Calculated properties

1. europium hydride bromide [No. 129]: PBEsol VRH shear modulus G 26.01 GPa, Hill Young's modulus E_H 64.53 GPa, elastic constant C11 80.89 GPa, elastic constant C12 27.34 GPa
2. WRh5 [No. 189], (10-10) surface, 4.1 Å thick layer: PBEsol surface energy per unit area 3.01 J m⁻²
3. MgFe2 [P63/mmc]: r2SCAN+rVV10 E_form 0.17 eV/atom
4. Au2AgCuIn [No. 160], (11-20) surface, 4.5 Å thick layer: PBEsol surface energy per unit area 0.96 J m⁻²
5. potassium bisulfide [No. 63], (100) surface, 4.6 Å thick layer: r²SCAN surface energy per unit area 0.20 J m⁻²
6. ZrNbTe4 [No. 12], neutral vacancy on the Nb sublattice (V_{Nb}), supercell size: 36 atoms, reference: pure elements: rVV10 formation energy E_f 2.09 eV
7. CaCo2In9 [No. 191], Rh at the Co position (Rh_{Co}), 1 out of 6: HSE06 substitutional energy -2.19 eV
8. FrMnBr3 [No. 194], (10-10) surface, 19.8 Å thick layer: r²SCAN (remark: not the ground state) net magnetization 1.00 Bohr magnetons per atom
9. Pd16Se7 [No. 217], Pt at the Pd position (Pt_{Pd}) (6-fold site), 1 out of 32: PBEsol density of states within about 0.4 eV of the Fermi energy 0.575 states/eV per atom
10. Pb5S3Se2 [No. 12], (100) surface, 12.2 Å thick layer: HSEsol+SOC ionisation energy 5.33 eV
11. arsenic(III) selenide [No. 12], Sc at the As position (Sc_{As}) (6-fold site), 1 out of 12: HSE06+D3(BJ) (remark: doubtful: it includes the strain energy of another functional's geometry) substitutional energy -4.73 eV
12. BaUSi2O8 [No. 63], neutral vacancy on the O sublattice (V_{O}) (site 2 of 5), supercell size: 24 atoms, reference: pure elements: SevenNet-l3i5 (machine-learned potential) formation energy E_f 3.74 eV
13. LaYAgCu [No. 216], (110) surface, 5.1 Å thick layer: r2SCAN+SOC surface energy per unit area 0.90 J m⁻²
14. MgBeSe2 [No. 122], As at the Se position (As_{Se}), 1 out of 16: mBJ calculated max. energy gap near E_F 2.166 eV, calculated gap between the highest occupied and lowest unoccupied levels 1.064 eV
15. Au3In3BiSb2 [No. 156], Ga at the Au position (Ga_{Au}) (next to 4 In and 4 Sb), 1 out of 12: PET-MAD-S 1.6 (machine-learned potential) substitutional energy 0.67 eV
16. Ca2Mg3Au2Ga [No. 8], (010) surface, 4.4 Å thick layer: HSE06 calculated bandgap 0.00 eV
17. Co6BSn2 [Fm-3m], (111) surface, 8.6 Å film: r2SCAN+rVV10 (remark: doubtful) net magnetization 0.82 Bohr magnetons per atom
18. CoNi5 [No. 65], (100) surface, 10.4 Å thick layer: r2SCAN+rVV10 surface energy per unit area 2.85 J m⁻²
19. PbMgAsO4F [No. 15]: HSE06 a 6.938 angstrom, b-axis length 9.266 angstrom, cell parameter along the c axis 7.273 angstrom, mass per unit volume 6.025 g cm⁻³, ⟨d_NN⟩ 1.851 angstrom, lattice angle β of the conventional cell 113.3 °
20. Y5Ir3 [No. 9], neutral Ir-on-Y antisite (Ir_{Y}) (6-fold site), supercell size: 32 atoms: r²SCAN mean radial displacement of the defect's first coordination shell (positive outward) 0.028 angstrom, max. displacement of host atoms 0.633 angstrom
21. potassium metaniobate [No. 38], Mo at the Nb position (Mo_{Nb}), 1 out of 6: r²SCAN calculated max. energy gap near E_F 1.713 eV, calculated gap between the highest occupied and lowest unoccupied levels 0.000 eV
22. dilithium sulfide [No. 194], (11-20) surface, 3.9 Å thick layer: r²SCAN surface energy per unit area 0.46 J m⁻²
23. ZrNbTi6Si8 [No. 10]: PBEsol density of states within about 0.4 eV of the Fermi energy 0.599 states/eV per atom
24. Ta2TiSi3C6 [No. 156], N at the C position (N_{C}) (site 5 of 6), 1 out of 18: r2SCAN+D3(BJ)-ATM substitutional energy -1.73 eV